{"compound": "V_O in amorphous In-Ga-Zn-O (In:Ga:Zn = 1:4:1 at. ratio)", "system": "mean over sites", "method": "DFT-HSE06", "remark": "a learned potential made the glass; not checked against measurements", "E_a,min (single vacancy hop, q = +2) [eV]": 0.67}
{"compound": "polar orthorhombic (Pca21) Hf0.5Zr0.5O2 with Ce on 12.5% of the cation sites", "system": "clamped to the polar phase's (001) plane at -2% biaxial strain, in its own lowest orientation, one quasi-random Hf14Zr14Ce4O64 cell", "method": "DFT (LDA)", "remark": "not checked against measurements", "ΔE relative to the polar Pca2_1 film [meV per formula unit]": -24.4}
{"compound": "the reaction H2* → 2 H* on Ru(0001) precovered with 1.9 Me-amd per nm²", "system": "1.59 nm² cell, Me-amd: N,N'-dimethylacetamidinate", "method": "r2SCAN+rVV10//rev-vdW-DF2", "remark": "not checked against measurements", "reaction energy with each species adsorbed separately [eV]": -0.47}
{"compound": "Pd_Mo in free-standing monolayer 2H-MoS2", "method": "r2SCAN+rVV10", "remark": "such values missed their lab check", "(+/0) level relative to the valence band maximum [eV]": 0.30}
{"compound": "amorphous 5:1:6 indium-gallium-zinc oxide", "system": "In atom (bonded to 5 O; 2.76 Å from the defect) at an O vacancy holding one H (charge +1; as H on metal; the missing O was bonded to 3 In and 1 Zn; nearest metals Zn at 2.0 Å, In at 2.3 Å, In at 2.4 Å, In at 2.8 Å and In at 2.8 Å)", "method": "DFT-r2SCAN", "remark": "not checked against measurements; a learned potential made the glass; without the cell's charged background, about 0.2 eV higher per unit of positive charge; with the core hole its sign may differ", "initial-state ΔBE(In 1s) vs. the In mean in the defect-free film [eV]": -0.03, "In 1s binding energy shift in the initial-state approximation, relative to the same atom without the defect [eV]": -0.09}
{"compound": "amorphous In-Zn oxide (In:Zn = 1:3)", "system": "O atom (bonded to 1 In and 3 Zn; 3.28 Å from the defect) at an O vacancy (charge +2; the missing O was bonded to 1 In and 3 Zn; nearest metals Zn at 2.2 Å, Zn at 2.2 Å, In at 2.6 Å, Zn at 2.6 Å and Zn at 3.5 Å)", "method": "LAK on r2SCAN geometries", "remark": "such values missed their lab check; a learned potential made the glass", "¹⁷O quadrupole coupling constant (C_Q) [MHz]": 2.47}
{"compound": "amorphous Ga-Zn-O with Ga:Zn = 1:1", "system": "O atom (neighbours Ga at 1.84 Å (which has 4 O), Zn at 1.99 Å (5 O), Zn at 2.05 Å (4 O), Zn at 2.11 Å (4 O)), defect-free, quenched sample 7, 1 eV broadening, energy scale calibrated to ZnO's measured peak", "method": "r2SCAN with a full core hole", "remark": "not checked against measurements; a learned potential made the glass", "oxygen K-edge photoabsorption cross section at peak 1 of 3 [Mb]": 1.08, "O K-edge XAS peak cross-section (peak 2 of 3) [Mb]": 0.66, "σ_peak (O K-edge XAS, peak 3 of 3) [Mb]": 0.35}
{"compound": "Ir(Me-amd)(CO)2* → Ir(CH3NC(CH3)NCH2)(CO)2* + H* on Ir(111) with 5.6 CO nm⁻² preadsorbed", "system": "1.61 nm² cell, Me-amd: N,N'-dimethylacetamidinate", "method": "RPBE//rev-vdW-DF2", "remark": "any barrier to entering the layer is left out", "TS energy vs. gas-phase reactant [eV]": 1.98}
{"compound": "dissociation of adsorbed cyclo[CH(O)CHCHCHCH] into cyclo[CCHCH(O)CHCH]* and H* on Rh(100)", "method": "rev-vdW-DF2", "remark": "this method missed its lab check", "transition-state energy relative to the adsorbed reactant [eV]": 0.90}
{"compound": "wz-GaN:Zn,Ge with 12.5% Zn and 12.5% Ge as percentages of all cation sites", "system": "stress-free, one quasi-random Ga36Zn6Ge6N48 cell", "method": "DFT-r2SCAN", "remark": "not checked against measurements", "lattice constant a [Å]": 3.188, "lattice parameter c [Å]": 5.194}
{"compound": "amorphous In-Ga-O with In:Ga = 1:5", "system": "Ga atom (bonded to 4 O; 2.23 Å from the defect) at an O vacancy with two H 4.2 and 7.2 Å away (charge +2; as one H on metal and a hydroxyl; the missing O was bonded to 3 Ga; the metals nearest to the vacant site are Ga at 1.9 Å, Ga at 2.2 Å, Ga at 2.3 Å, Ga at 3.0 Å and Ga at 3.0 Å)", "method": "DFT-r2SCAN", "remark": "such values missed their lab check; a learned potential made the glass; the sign means little, as η is near 1", "⁷¹Ga C_Q [MHz]": 10.3, "asymmetry parameter η of the electric field gradient tensor": 0.92}
{"compound": "Ni2Al3 intermetallic", "space_group": "P-3m1", "system": "V_Al–I complex, the lowest of the inequivalent Al sites, I next to 5 Ni and 6 Al", "method": "r2SCAN+rVV10 on rescaled r2SCAN geometries", "remark": "not checked against measurements; the lowest interstitial has a host atom off its site, which may take a high barrier to reach; in the undisturbed crystal it would dissolve less, bind to vacancies much more strongly and perhaps move faster; includes the vacancy's move to another kind of site", "interstitial I–vacancy binding energy without zero-point correction (positive = attractive) [eV]": 4.23, "I–vacancy binding energy (relative to interstitial I, positive for attraction, with r2SCAN ZPE correction) [eV]": 4.24}
{"compound": "amorphous 3:1:1 indium-gallium-zinc oxide", "system": "O atom (bonded to 2 In, 1 Ga and 1 Zn; 3.54 Å from the defect) at an O vacancy (charge +2; the missing O was bonded to 2 In and 2 Zn; nearest metals Zn at 2.1 Å, In at 2.2 Å, In at 2.4 Å, Zn at 3.1 Å and In at 3.8 Å)", "method": "LAK on r2SCAN geometries", "remark": "such values missed their lab check; a learned potential made the glass", "¹⁷O quadrupole coupling constant (C_Q) [MHz]": 1.05}
{"compound": "a-HfO2/a-In3GaZn2O8 stack", "system": "In atom (bonded to 5 O at 2.00 to 2.28 Å; 3.6 Å from the defect's centre; 2.9 Å into the amorphous In3GaZn2O8 from the interface) at N on O's site with added H (charge +5; spin moment 1 μB; 1.8 Å into the amorphous In3GaZn2O8 from the interface) in a stack", "method": "PBEsol ΔSCF on HSE06 geometries", "remark": "atoms' shifts narrowly missed their lab check; one small model of the interface; includes a wider rearrangement of the stack; atoms move off their sites", "In 3d initial-state shift with respect to the average binding energy in the interior of the amorphous In3GaZn2O8 without the defect [eV]": 0.63, "In 3d binding energy shift arising from final-state effects, relative to the average line inside the amorphous In3GaZn2O8 in the absence of the defect [eV]": -0.09}
{"compound": "a-HfO2/a-In2O3 stack", "system": "O atom (bonded to 1 S at 1.64 Å and 2 Hf at 2.10 to 2.29 Å; bonded to the added S; 1.7 Å into the amorphous HfO2 from the interface) at an O vacancy with added S (charge +2; 2.6 Å into the amorphous HfO2 from the interface) in a stack", "method": "DFT-HSE06", "remark": "one small model of the interface; includes a wider rearrangement of the stack", "ground-state IAO charge of O [e]": -0.71}
{"compound": "pristine NiAl(110)", "system": "ordered monolayer of the carboxylic acid C8H8O2 (R-COOH → RCOO* + ½ H2, R = benzyl), 3.46 molecules per nm², 2 per cell", "method": "BEEF-vdW on rev-vdW-DF2 geometries", "remark": "this kind of calculation missed its lab check; such changes were mostly too negative", "work function change upon coating [eV]": -1.35}
{"compound": "aluminum arsenide (AlAs)", "space_group": "F-43m", "system": "in biaxial tension in (100), equal strains in the plane, free along its normal", "method": "DFT-r2SCAN", "bond distance r_Al–As (bond with the largest elongation, ε_biaxial = 0%) [Å]": 2.457, "bond distance r_Al–As (bond with the largest elongation, ε_biaxial = 0.8%) [Å]": 2.464, "bond distance r_Al–As (bond with the largest elongation, ε_biaxial = 2%) [Å]": 2.475, "bond distance r_Al–As (bond with the largest elongation, ε_biaxial = 4%) [Å]": 2.492, "bond distance r_Al–As (bond with the largest elongation, ε_biaxial = 6%) [Å]": 2.510, "bond distance r_Al–As (bond with the largest elongation, ε_biaxial = 8%) [Å]": 2.527}
{"compound": "amorphous In-Zn-O with In:Zn = 1:2", "system": "O atom (bonded to 4 In; 2.63 Å from the defect) at an O vacancy (charge 0; the missing O was bonded to 2 In and 2 Zn; nearest metals Zn at 1.7 Å, In at 2.1 Å, In at 2.1 Å, Zn at 2.7 Å and Zn at 3.3 Å)", "method": "DFT-r2SCAN", "remark": "not checked against measurements; a learned potential made the glass; it may ionize in a larger cell; with the core hole its sign may differ", "initial-state ΔBE(O 1s) vs. the O mean in the defect-free film [eV]": 0.11, "O 1s binding energy shift in the initial-state approximation, relative to the same atom without the defect [eV]": 0.20}
{"compound": "polar Pca2₁ ZrO2 with cation-site fractions of 6.25% Sc and 3.12% W", "system": "stress-free, one quasi-random Zr29Sc2WO64 cell, lowest unconstrained path found for polarization reversal in 32 formula units", "method": "r2SCAN+rVV10", "transition-state volume per cation [Å3]": 33.99, "calculated E_gap (at the transition state) [eV]": 3.37}
{"compound": "zinc-blende ZnS", "system": "indium-for-zinc substitution (InZn)", "method": "DFT-r2SCAN", "unpaired-electron count n_unp at a net charge of +1": 0.0, "unpaired-electron count n_unp at a net charge of 0": 1}
{"compound": "α-PdCl2(110)", "system": "reaction Pd(OH)* + Cl* + H2O(g) → Pd(OH)2* + HCl(g) at a top Pd atom (originally bonded to 4 Cl), 1.55 nm² cell", "method": "HSE06-D3(BJ)//r2SCAN+rVV10", "remark": "not checked against measurements", "ΔE_uptake of the ligand [eV]": 0.93}
{"compound": "hydroxylated (-111) face of monoclinic-phase ZrO2 bearing 4.5 bridging OH groups per square nanometer", "system": "surface Zr atom (bonded to 7 O; 1.6 Å below the adsorbate-free surface's top heavy atom) beside intact adsorbed acetone, coverage 0.75 per nm²", "method": "PBEsol ΔSCF on r2SCAN+rVV10 geometries", "remark": "its lab check passed, but had no case like this; a bond of the surface opens; less sure for a transition metal in a compound", "Zr 3d5/2 CLS relative to the substrate component [eV]": -0.23}
{"compound": "SiO2/GaN structure with polar interfaces", "system": "N atom (bonded to 4 Ga at 1.86 to 1.95 Å; 1.9 Å from the defect's centre; 1.6 Å into the GaN from the interface at the Ga face (0001) of GaN) at a Ga dangling bond (backed by three N) (charge +1; 1.1 Å into the GaN from the interface at the Ga face (0001) of GaN) in a stack", "method": "DFT-HSE06", "remark": "one small model of the interface", "ground-state IAO charge of N [e]": -0.88}
{"compound": "HI/Si-terminated NbSi2(10-12) with an I precoverage of 5.2 nm⁻²", "system": "1.53 nm² cell", "method": "optB88-vdW//rev-vdW-DF2", "remark": "the same calculation in rev-vdW-DF2 missed its lab check on clean surfaces", "adsorption energy, with more negative values meaning stronger binding [eV]": -0.59, "shift in adsorption energy vs. the clean surface (positive if weaker) [eV]": -0.22}
{"compound": "InGaZnO4 with an amorphous structure", "system": "one Kr atom", "method": "r2SCAN on r2SCAN+rVV10 geometries", "remark": "not checked against measurements; a learned potential made the glass; in some cells a lower path may be missing, or the gas only turns or shifts at the saddle, or one of the path's saddles is unconfirmed, so the barrier may be too low, or the energy may include a settling of the glass", "activation energy for diffusion, from the most stable site to the top of the easiest path through the glass (median of 5 cells) [eV]": 2.84}
{"compound": "MgZn3Se4", "space_group": "P-43m", "system": "Ta on Zn's site, an ordered alloy", "method": "DFT-HSE06", "PL FWHM (300 K, electron capture, initial charge +2) [eV]": 0.31}
{"compound": "MoSi2", "space_group": "I4/mmm", "system": "cleavage through a sheet of Cu on Mo sites in the (001) plane, C11b structure, 2.44 Cu per nm² or 1 per 4 primitive cells of the plane, neutral cell, cut between atomic planes 1.33 Å apart, with Si outermost on both sides, with Cu on the relaxed surface after cleaving", "method": "DFT-r2SCAN", "Cu Bader charge [e]": -0.17, "d_min(Cu-Si) [Å]": 2.34, "Cu height above the topmost host atom [Å]": -1.52}
{"compound": "a regular Ge-Ge bond near the interface of nitrided GeO2 on Ge(001)", "system": "1.1 Å into the Ge from interface 2, total charge 0, reaction: among the atoms of Ge-Ge + NH3, a step that breaks Ge-N, Ge-Ge and N-H and forms Ge-H, Ge-H, Ge-O and Ge-N", "method": "DFT-HSE06", "remark": "one path at one site in one model; an end point may not be fully relaxed; not checked against measurements", "final-state energy on the reaction path, measured from the unreacted neutral site and isolated NH3 [eV]": 1.70}
{"compound": "Hf-site Zn near the a-HfO2/a-InGaZn4O7 interface", "system": "1.7 Å into the amorphous HfO2 from interface 1, at a site bonded to 7 O, Fermi level at the VBM of amorphous InGaZn4O7, against hcp Zn and hcp Hf", "method": "HISS", "remark": "one site in one model; includes a wider rearrangement of the stack; a hybrid's energy for a metal is a doubtful reference; not checked against measurements", "formation energy of the -1 charge state [eV]": 12.00}
{"compound": "gaseous YBr2", "system": "name: yttrium dibromide", "method": "binary-encounter-Bethe (BEB) theory on G0W0 levels//ωB97X-D3(BJ)", "remark": "not checked against measurements", "peak value of the total electron ionisation cross-section Q_ion [Å²]": 14.2, "position of the maximum in the electron ionisation cross-section [eV]": 56}
{"compound": "Si-I", "system": "manganese at a substitutional site (MnSi), charge +1, 2 unpaired electrons", "method": "DFT-PBEsol", "remark": "from a small supercell, whose images affect the defect strongly; sensitive to a small gap between the defect's levels", "on-site IFC of Mn (softest axis) [eV/Å²]": 9.3, "intermediate principal value of the onsite force-constant tensor Φ_ii of the manganese atom [eV/Å²]": 10.2, "on-site spring constant k_max of manganese in the direction of greatest stiffness [eV/Å²]": 10.2}
{"compound": "H diffusion along the coincidence interface of Rh(111) with bcc Ta(110)", "system": "matched at 6:5 surface cells, rotated by 19.5°, Ta strained by -0.4% and -2.4%", "method": "RPBE", "remark": "the same calculation in r2SCAN missed its lab check; an idealized interface; the defect probably lies lower away from the interface", "interstitial H migration energy along [-101] [eV]": 0.41, "interstitial H migration energy along [1-21] [eV]": 0.41}